Computed values

We ran GGA-PBEsol on Zr4Ir4Si3Ge (space group Pm) and found that its electronic density of states near the Fermi level (within about 0.4 eV) is 0.536 states/eV per atom.
We ran GW (G0W0 from r²SCAN) on CBr2Se4 (space group Pna21) and found that its calculated VBM–CBM gap is 2.70 eV.